reaction Rh(acac)(cod)* → Rh(CH3C(O)CHC(CH2)O)(cod)* + H* on Rh(111) precovered with 11.4 Al per nm², 1.57 nm² cell, acac: acetylacetonate, cod: 1,5-cyclooctadiene by rev-vdW-DF2 (remark: the layer has a lower arrangement that the search missed; the surface itself rearranges; the search may have missed a lower arrangement of the layer) → stretched C-H bond length in the TS geometry (bond breaking) 1.60 Å, imaginary frequency of the transition state (magnitude, rigid slab) 1346 cm⁻¹, transition-state net Bader charge of the adsorbate -3.97 e, ZPVE correction to the forward barrier height -0.21 eV
reaction Ir(MeCp)(cod)* → Ir(cyclo[CCH2CH2CHCHCH2CH2CH])(MeCp)* + H* on Ir(111) precovered with 5.6 CO per nm², 1.61 nm² cell, cod: 1,5-cyclooctadiene by rev-vdW-DF2 → stretched C-H bond length in the TS geometry (bond breaking) 1.70 Å, imaginary frequency of the transition state (magnitude, rigid slab) 838 cm⁻¹, transition-state net Bader charge of the adsorbate 0.37 e, ZPVE correction to the forward barrier height -0.23 eV
Cu(dmap)2(ads) → Cu(CH3N(CH3)CH2CH(CH2)O)(dmap)(ads) + H(ads) on θ-CuAl2(001) with Al termination and 5.5 C2H5/nm² preadsorbed, 1.83 nm² cell, dmap: 1-dimethylamino-2-propoxide by rev-vdW-DF2 (remark: the surface itself rearranges; the layer rearranges into a higher form than its reference, and a lower one may exist) → stretched C-H bond length in the TS geometry (bond breaking) 1.60 Å, imaginary frequency of the transition state (magnitude, rigid slab) 1262 cm⁻¹, transition-state net Bader charge of the adsorbate -2.69 e, ZPVE correction to the forward barrier height -0.21 eV
the reaction Ni(dmap)2* → Ni(CH3N(CH3)CH2C(CH3)O)(dmap)* + H* on Ni/Si-terminated NiSi(111) precovered with 3.9 CH3 per nm², 1.54 nm² cell, dmap: 1-dimethylamino-2-propoxide by rev-vdW-DF2 (remark: the barrier may be far too high, as the path may not begin at the reactant's lowest pose; the layer rearranges into a higher form than its reference, and a lower one may exist) → stretched C-H bond length in the TS geometry (bond breaking) 3.15 Å, imaginary frequency of the transition state (magnitude, rigid slab) 703 cm⁻¹, transition-state net Bader charge of the adsorbate -0.46 e, ZPVE correction to the forward barrier height -0.24 eV
elementary step CH3CH2OH* → CH3CHOH* + H* on CO-covered Mo(110) with 10.7 preadsorbed CO per nm², 1.12 nm² cell by rev-vdW-DF2 → stretched C-H bond length in the TS geometry (bond breaking) 1.50 Å, imaginary frequency of the transition state (magnitude, rigid slab) 962 cm⁻¹, transition-state net Bader charge of the adsorbate -0.18 e, ZPVE correction to the forward barrier height -0.18 eV
reaction Co(iPr-amd)2* → Co(CH3CH(CH3)NC(CH2)NCH(CH3)CH3)(iPr-amd)* + H* on Si-terminated CoSi2(111) precovered with 6.1 Co per nm², 1.49 nm² cell, iPr-amd: N,N'-diisopropylacetamidinate by rev-vdW-DF2 (remark: the program warned about an electronic state) → stretched C-H bond length in the TS geometry (bond breaking) 1.52 Å, imaginary frequency of the transition state (magnitude, rigid slab) 807 cm⁻¹, transition-state net Bader charge of the adsorbate -0.87 e, ZPVE correction to the forward barrier height -0.11 eV
CHC(O)CHC(O)O + O → CC(O)CHC(O)O + OH reaction with all species adsorbed on Pt(111) by rev-vdW-DF2 → stretched C-H bond length in the TS geometry (bond breaking) 1.36 Å, d_TS(H-O), forming bond 1.25 Å, imaginary frequency of the transition state (magnitude, rigid slab) 1495 cm⁻¹, transition-state net Bader charge of the adsorbate -1.24 e, ZPVE correction to the forward barrier height -0.16 eV
cleavage of CH3CH2CH2* into CH3CH2CH* + H* on a D0₂₃ ZrAl3(110) slab terminated by Al by rev-vdW-DF2 → stretched C-H bond length in the TS geometry (bond breaking) 1.65 Å, imaginary frequency of the transition state (magnitude, rigid slab) 1229 cm⁻¹, transition-state net Bader charge of the adsorbate -1.43 e, ZPVE correction to the forward barrier height -0.16 eV